First-principles data

Task: estimate the derived from a search for surface states (r2SCAN+rVV10) result for CdBeTe₂ (P4₁2₁2, tetragonal).
Answer: semilocal Eg(surface)/Eg(bulk) 100 %

Q: What does derived from a search for surface states (r2SCAN) give for celestine (strontium sulfate) (Pnma, orthorhombic) (remark: may differ on a face or cut of like energy)?
A: The semilocal Eg(surface)/Eg(bulk) is 92 %.

Q: What does derived from a search for surface states (r2SCAN) give for yttrium arsenate (P4/nbm, tetragonal)?
A: The semilocal Eg(surface)/Eg(bulk) is 100 %.

Q: What does derived from a search for surface states (r2SCAN+rVV10) give for Mg12Sb3AsN4 (P4/mmm) (remark: may differ on a face or cut of like energy)?
A: The semilocal Eg(surface)/Eg(bulk) is 75 %.